According to r2SCAN, cubic PdZr₃ (Pm-3n, No. 223) has a DOS at the Fermi level of 1.29 per eV per atom.
According to r2SCAN, Sr2Cu2S3 (C2/m) has a formation energy from the elements of -1.40 eV per atom.
At the r2SCAN level, orthorhombic InLa (Cmcm, No. 63) shows a theoretical electronic band gap of 0.00 eV.
According to r2SCAN, trigonal Tl₂IrNaH₆ (P-3m1, No. 164) has a hydrogen electric field gradient (Vzz) of 1.15 ×10²¹ V/m², a ηQ(H) of 0.03, an absolute value of the nuclear quadrupole coupling constant of hydrogen of 0.079 MHz and a max. NQR freq. (H) of 0.060 MHz.
At the r²SCAN+rVV10 level, NaIrCl4 (C2/m) shows an Ir 5d orbital occupancy per atom of 7.4, an Ir 5d-band center vs. VBM (occupied states) of -2.37 eV, a Cl 3p orbital occupancy per atom of 5.4 and a Cl 3p-band center vs. VBM (occupied states) of -3.37 eV.
At the r2SCAN level, triclinic Cu₂AgSiF₈ (P-1, No. 2) shows a site-projected magnetic moment of Cu of 0.42 μ_B.
At the r2SCAN level, tetragonal InPd₂BaSi (P4/nmm, No. 129) shows a volume per atom of 21.9 Å^3/atom.
At the r2SCAN level, hexagonal Al₉Mn₃Ge (P6₃/mmc, No. 194) shows a volume per atom of 14.7 Å^3/atom.
At the r²SCAN + SOC level, monoclinic B₈O (P2₁/m, No. 11) shows a spin-splitting energy ΔE (VB) of 0.00 meV, a valence-band linear Rashba/Dresselhaus spin-splitting coefficient of 0.00 eV Å, a conduction-band spin splitting of 0.00 meV and a spin-splitting coefficient α for conduction electrons of 0.00 eV Å.
At the r2SCAN level, monoclinic Zn₂Ca₂As₃ (C2/m, No. 12) shows a formation energy relative to the convex hull of 8 meV/atom, a cohesive energy (E_coh) of 3.18 eV per atom and a crystallographic density Dx of 4.76 g/cm3.
At the r2SCAN level, hexagonal BiAuAg₆ (P-6m2, No. 187) shows a Re εr at 633 nm wavelength of -18 and an ε″(633 nm) of 14.
At the r²SCAN+rVV10 level, Ca6As2PN (P21/c) shows a theoretical electronic band gap of 1.62 eV.
At the r2SCAN level, FeRuIrAl (F-43m) shows a DOS(EF) (with SOC) of 0.43 per eV per atom and a spin-orbit-corrected cohesive energy E_coh of 5.72 eV per atom.
According to r2SCAN, orthorhombic AuCa₃N (Pnma, No. 62) has a partial DOS of Ca 3d states at EF per eV and Ca atom of 0.38, a partial DOS of Au 5d states at EF per eV and Au atom of 0.026 and a partial DOS of N 2p states at EF per eV and N atom of 0.18.
According to r2SCAN, Mg2IrAu (P4/mmm) has an ωp of 5.55 eV, a √⟨v_F²⟩ of 9.44 ×10⁵ m/s, a ρ0 × λ of 15.9 ×10⁻¹⁶ Ω m², a lowest plasma frequency ωp of 5.29 eV, a largest principal plasma frequency of 6.02 eV and a ρ0λ along the best axis of 15.4 ×10⁻¹⁶ Ω m².
At the r2SCAN level, tetragonal EuBa₂O₄ (I4/mmm, No. 139) shows a spin polarization P of the electric current of 100 %.
At the r2SCAN level, Y4Mg (R-3m) shows a mean atoms-in-molecules (AIM) charge on Y of 0.25 e and a mean atoms-in-molecules (AIM) charge on Mg of -0.72 e.
According to r²SCAN+rVV10, WMo2Te4Se2 (P3m1) has an electron effective mass for density of states calculations of 1.5 m₀, an effective conduction band density of states (300 K) of 4.4e+19 cm^-3, a ΔE to next CB of 0.91 eV, a hole effective mass of 0.82 m₀, a hole density-of-states effective mass of 1.5 m₀ and a Nv at room temperature of 4.7e+19 cm^-3.
At the r²SCAN+rVV10 level, PuI3 (R-3) shows a formation energy from the elements of -1.41 eV per atom. Measurements on PuI3 (Cmcm) find a formation enthalpy of -133 kcal/mol (298 K).
At the r²SCAN + SOC level, cubic GaIrCoMn (F-43m, No. 216) shows a m_orb(Ir) for M ∥ [110] of 0.000 μ_B and a m_orb(Ga) for M ∥ [110] of -0.002 μ_B.
At the r²SCAN+rVV10 level, orthorhombic BiNiLa₂ (Pnma, No. 62) shows a volume per atom of 28.7 Å^3/atom.
According to r2SCAN, PtCrO4 (I41md) has a d ln M/d ln V of 1.03 and a bulk modulus B of 252 GPa.
According to HSE06, monoclinic Ta₂NiZn₂O₈ (C2/c, No. 15) has a theoretical electronic band gap of 4.75 eV.
At the HSE06 level, FrIn(SeO4)2 (P-3) shows a theoretical electronic band gap of 4.97 eV.
According to HSE06, orthorhombic Zn₂SiO₅ (Imm2, No. 44) has a theoretical direct band gap of 4.44 eV and a theoretical band gap including spin-orbit coupling of 4.40 eV.
At the r²SCAN+rVV10 shifted to the HSE06 gap level, monoclinic AcLaNa₂S₄ (P2/m, No. 10) shows a photon energy at which the direct absorption coefficient reaches 1 μm⁻¹ of 3.79 eV, a theoretical absorption onset relative to the band gap of 0.37 eV, a photon energy at which the direct absorption coefficient reaches 10 μm⁻¹ of 3.88 eV, an optical absorption coefficient for vertical transitions at a wavelength of 589 nm of 0.00 per μm and an ideal solar cell efficiency for a 0.5 μm thick absorber with direct absorption only of 0.3 %.
According to r2SCAN, hexagonal Ga₂CoTi₆ (P-62m, No. 189) has a formation energy from the elements of -0.38 eV per atom.
At the r²SCAN+rVV10 level, rhombohedral FeEr₇I₁₂ (R-3, No. 148) shows a Nv at room temperature of 8.9e+19 cm^-3, a spacing between the uppermost valence band and the next one of like spin of 0.03 eV and an E_VBM − E_VBM(opposite spin) of 0.12 eV.
According to r2SCAN, tetragonal Ga₂Pt₄Ca (P4₂/mnm, No. 136) has an unscreened Drude plasma frequency ħω_p of 5.09 eV, a lowest principal unscreened plasma frequency of 3.85 eV, a lowest-energy plasmon of 13.72 eV, a solar absorptivity of the opaque material of 41 %, a visible transmittance T_vis at a film thickness of 10 nm of 21 % and an energy width ΔE of the hyperbolic window of 0.00 eV.
At the r²SCAN + SOC level, orthorhombic GaNa₄KO₄ (Pbca, No. 61) shows a spin-splitting energy ΔE (VB) of 0.00 meV, a valence-band linear Rashba/Dresselhaus spin-splitting coefficient of 0.00 eV Å, a conduction-band spin splitting of 0.00 meV and a spin-splitting coefficient α for conduction electrons of 0.00 eV Å.
According to r²SCAN+rVV10, monoclinic BiPt₂BaSb (P2₁/m, No. 11) has an optical absorption per unit volume of a small spherical particle in water between 400 and 700 nm of 22 μm²/μm³ and an optical absorption per unit volume of a small spherical particle in water between 700 and 1350 nm of 7.1 μm²/μm³.
At the r²SCAN shifted to the HSE06 gap level, tetragonal LuTl₂KF₆ (I4/m, No. 87) shows a refractive index in the long-wavelength limit of 1.66, a high-frequency relative permittivity of 2.77, a 589 nm refractive index of 1.69, an optical anisotropy Δn in the long-wavelength limit of 0.004, a birefringence Δn at 589 nm of 0.002 and a Vd of 38.